Within r²SCAN+rVV10, H2 adsorbed on a full inhibitor layer of butylphosphonic acid (bound by BuPO3H2 → PC4H10O3* + ½ H2; 5.7 per nm²) on bare Ru(0001) (1.57 nm² cell) (remark: includes a rearrangement of the surface) is found to have a nearest-neighbor distance from the molecule's H to surface Ru of 1.73 angstrom, a largest relative increase in intramolecular H–H bond length on adsorption of 17 % and a net Bader charge of the adsorbed molecule of 0.01 e.